compound; space group; system; method; remark; result
Nd2ZnTiO6; P4/mmm; 5 GPa; PBEsol; -; "spin polarisation near the Fermi level 96.98 %; largest spin moment on one atom 2.968 μB"
TiCr3N4; Pm-3m; -; PBE; -; "spin polarisation near the Fermi level 38.55 %; largest spin moment on one atom 2.431 μB"
rhombohedral lanthanum ferrite; -; -; WC; doubtful; spin polarisation near the Fermi level -46.86 %
La2MoN2O2; P-6m2; 10 GPa; LAK; doubtful; spin polarisation near the Fermi level 13.00 %
CuFe7C2; P4/mmm; biaxially strained by -1% in the (001) plane; LDA; -; "spin polarisation near the Fermi level -25.74 %; largest spin moment on one atom 2.934 μB; mean in-plane stress, positive in tension -6.003 GPa"
RuCo; P3m1; -; PBEsol; -; "spin polarisation near the Fermi level -3.86 %; largest spin moment on one atom 1.390 μB"
Mn2Co5Pt; P4/mmm; -; PBEsol; -; "spin polarisation near the Fermi level -8.92 %; largest spin moment on one atom 1.742 μB"
CuC2N2Se2; P-1; -; PBE+D3(BJ); doubtful; spin polarisation near the Fermi level -19.49 %
Fe2Co3Ag3; P4mm; +1.5% uniaxial strain along [001]; PBEsol; doubtful; spin polarisation near the Fermi level -51.65 %
Sc2MnS4Cl2; I4/mmm; under +1.5% shear between [110] and [001]; PW91; doubtful: the average over energy may be far from the value at the Fermi level itself, and can even change the other way; spin polarisation near the Fermi level 89.89 %
MnPb; P213; -; PBEsol; -; "spin polarisation near the Fermi level -45.02 %; largest spin moment on one atom 3.301 μB"
MoSn2S6; C2/m; -; LDA; doubtful: the run may have ended in a false, metastable or unconverged electronic or spin state; spin polarisation near the Fermi level 11.35 %
γ′-Fe3NiN; -; 6 GPa; RPBE; -; "spin polarisation near the Fermi level -29.71 %; largest spin moment on one atom 2.052 μB"
Mg2LaNi9; R-3m; -; PBEsol; doubtful; "spin polarisation near the Fermi level -16.27 %; largest spin moment on one atom 0.204 μB"
VSnS4; -; sheet; PBE; doubtful; "spin polarisation near the Fermi level 68.48 %; largest spin moment on one atom 0.806 μB"
Bi2RuFeO6; R3; biaxially strained by +2% in the (0001) plane; r2SCAN; -; "spin polarisation near the Fermi level 2.24 %; largest spin moment on one atom 3.929 μB"